Calculated properties

Calculations on ScNbO₄ (space group I4₁/a) with r²SCAN yield a directionally averaged hole effective mass (harmonic mean) of 1.848 m₀ and an E − E(P2/c) of 29.28 meV atom⁻¹.